PBE+D3(BJ) gives Cd2AsI [P3m1] (shear strain of +3% between the [0001] and [1-100] directions) an energy relative to the unstrained cell of 0.156 meV/atom and a shear stress of 0.044 GPa.
PBEsol predicts that In3GaTe4 [I422] ((110) biaxial strain, ε = +3%) has an energy relative to the unstrained cell of 9.670 meV/atom and a mean in-plane stress, positive in tension of 1.644 GPa.
PBE gives RbYOTe [Pmm2] ((001) biaxial strain, ε = -0.75%) an energy relative to the unstrained cell of 0.418 meV/atom and a mean in-plane stress, positive in tension of -0.265 GPa.
rigid-ion Morse (force field) gives SnGeO4 [Cmmm] ((001) biaxial strain, ε = +2%) an energy relative to the unstrained cell of 12.01 meV/atom and a mean in-plane stress, positive in tension of 8.737 GPa.
PET-OMat-S (machine-learned potential) gives HfTi2N3 [C2/m] (+3% biaxial strain in the (001) plane) an energy relative to the unstrained cell of 26.27 meV/atom and a mean in-plane stress, positive in tension of 13.10 GPa.
PET-OMat-S (machine-learned potential) predicts that HfTa4NbC6 [P3m1] (uniaxial strain ∥ [11-20]: +2.4%, transverse dimensions constant) has an energy relative to the unstrained cell of 10.15 meV/atom and a uniaxial stress, positive in tension of 11.59 GPa.
PET-OMat-S (machine-learned potential) gives ilmenite sodium bismuthate [R-3] (shear strain of +3.6% between the [11-20] and [1-100] directions) an energy relative to the unstrained cell of 2.221 meV/atom and a shear stress of 1.295 GPa.
rigid-ion Morse (force field) predicts that ZrSi2O6 [C222] (under uniaxial strain of -1% in the [100] direction) has an energy relative to the unstrained cell of 0.519 meV/atom and a uniaxial stress, positive in tension of -0.928 GPa.
PBE predicts that cubic LaAlO3 [Pm-3m] (-2% biaxial strain in the (111) plane) has an energy relative to the unstrained cell of 13.18 meV/atom and a mean in-plane stress, positive in tension of -9.591 GPa.
PBEsol gives ScAlNb2O8 [C222] (+3.6% (010) biaxial strain, out-of-plane dimension fixed) an energy relative to the unstrained cell of 41.79 meV/atom and a mean in-plane stress, positive in tension of 14.20 GPa.
GFN1-xTB (tight binding) gives Ga2AlP3 [P3m1] (+1% uniaxial strain along [0001]) an energy relative to the unstrained cell of 0.807 meV/atom and a uniaxial stress, positive in tension of 1.178 GPa.
rigid-ion Morse (force field) gives K2NiF4-type barium orthostannate (+3% (001) biaxial strain, out-of-plane dimension fixed) an energy relative to the unstrained cell of 20.45 meV/atom and a mean in-plane stress, positive in tension of 6.117 GPa.
PBEsol gives ε-iron monosilicide ((111) biaxial strain, ε = -1%) an energy relative to the unstrained cell of 3.671 meV/atom and a mean in-plane stress, positive in tension of -5.301 GPa.
PBE gives GaAlAsSb [R3m] (-1% biaxial strain in the (10-10) plane) an energy relative to the unstrained cell of 2.063 meV/atom and a mean in-plane stress, positive in tension of -1.226 GPa.
r2SCAN+rVV10 predicts that InGaZnO4 (IGZO) [R3m] ((0001) biaxial strain, ε = -1.6%) has an energy relative to the unstrained cell of 5.726 meV/atom and a mean in-plane stress, positive in tension of -5.129 GPa.
MACE-MPA-0 (machine-learned potential) gives SnSiO4 [P2] (uniaxial strain ∥ [100]: +3%, transverse dimensions constant) an energy relative to the unstrained cell of 3.371 meV/atom and a uniaxial stress, positive in tension of 2.355 GPa.
PET-OMat-S (machine-learned potential) predicts that Mg5ZnO6 [P2/m] (shear strain of +2.25% between the [001] and [100] directions) has an energy relative to the unstrained cell of 1.441 meV/atom and a shear stress of 2.092 GPa.
r2SCAN gives La2ScAlO6 [I4/m] ((001) biaxial strain, ε = +0.8%) an energy relative to the unstrained cell of 1.354 meV/atom and a mean in-plane stress, positive in tension of 2.534 GPa.
PET-OMat-S (machine-learned potential) predicts that WMo3N4 [C2/m] (under uniaxial strain of +3% in the [010] direction) has an energy relative to the unstrained cell of 10.68 meV/atom and a uniaxial stress, positive in tension of 10.89 GPa.
PBEsol predicts that Sr2ZnN2 [I4/mmm] ((001) biaxial strain, ε = +1%) has an energy relative to the unstrained cell of 1.351 meV/atom and a mean in-plane stress, positive in tension of 1.363 GPa.
PBEsol predicts that Al2TiO5 (aluminum titanate) [Cmc2_1] (under uniaxial strain of +3% in the [010] direction) has an energy relative to the unstrained cell of 7.254 meV/atom and a uniaxial stress, positive in tension of 7.742 GPa.
r2SCAN predicts that HfSiC2 [P6_3mc] ((10-10) biaxial strain, ε = +1.5%) has an energy relative to the unstrained cell of 5.980 meV/atom and a mean in-plane stress, positive in tension of 4.810 GPa.
PBEsol predicts that BaAlBO3F2 [P-62c] ((0001) biaxial strain, ε = -0.5%) has an energy relative to the unstrained cell of 0.414 meV/atom and a mean in-plane stress, positive in tension of -1.008 GPa.
r2SCAN predicts that SrPbTi2O6 [P4/mmm] ((001) biaxial strain, ε = -1%) has an energy relative to the unstrained cell of 3.034 meV/atom and a mean in-plane stress, positive in tension of -3.881 GPa.